Calculated properties

With r²SCAN, we obtain for a neutral V_Hf center in Pt6HfSc (space group P4/mmm) (32-site supercell) a density of states within about 0.4 eV of the Fermi level of 0.591 states/eV per atom.
With GGA-PBEsol, we obtain for a neutral V_Y center (3-fold site) in Y3Si (space group Pnma) (32-site supercell) a density of states within about 0.4 eV of the Fermi level of 1.236 states/eV per atom.
Calculations on a Pb_Zr center in AlB2-type zirconium diboride (on 1 of 8 sublattice sites) with SOGGA yield a density of states within about 0.4 eV of the Fermi level of 0.153 states/eV per atom.
With GGA-PBEsol, we obtain for a neutral As_Pd center (11-fold site) in Pd5ZrAs (space group P4/mmm) (28-site supercell) a density of states within about 0.4 eV of the Fermi level of 0.451 states/eV per atom.
With OFR2, we obtain for Cu2NiMg4 (space group R-3m) a density of states within about 0.4 eV of the Fermi level of 0.389 states/eV per atom.
Calculations on a Cr_Au center in CuAu I (on 1 of 16 sublattice sites) with r²SCAN yield a density of states within about 0.4 eV of the Fermi level of 0.274 states/eV per atom, a spin polarisation near the Fermi level of -2.56 % and a largest spin moment on one atom of 3.759 μB.
With HSEsol, we obtain for TiIrSi (space group Pnma) a density of states within about 0.4 eV of the Fermi level of 0.488 states/eV per atom.
Experiment gives CuSO4 (Pnma) an ordered moment of 0.83 μB (for Cu, 4.2 K). With GGA-PBEsol, we obtain for CuSO4 (copper sulphate) (space group P-42c) a density of states within about 0.4 eV of the Fermi level of 0.497 states/eV per atom, a spin polarisation near the Fermi level of -53.55 % and a largest spin moment on one atom of 0.583 μB.
Calculations on an O_N center (next to 3 Sc and 3 Ti) in Ti5Sc3N8 (space group R-3m) (6.25% O doping) with DFT-LDA yield a density of states within about 0.4 eV of the Fermi level of 0.374 states/eV per atom.
Calculations on a neutral Zr_Cu center in CuNi4Zr (space group F-43m) (24-site supercell) with r2SCAN+rVV10 yield a density of states within about 0.4 eV of the Fermi level of 0.635 states/eV per atom.
Calculations on a neutral Be_Ta center in Ta2Be17 (space group R-3m) (38-site supercell) with HISS yield a density of states within about 0.4 eV of the Fermi level of 0.118 states/eV per atom.
Calculations on Sn2Al4Ca3 (space group P31m) with r2SCAN+D3(BJ)-ATM yield a density of states within about 0.4 eV of the Fermi level of 0.314 states/eV per atom.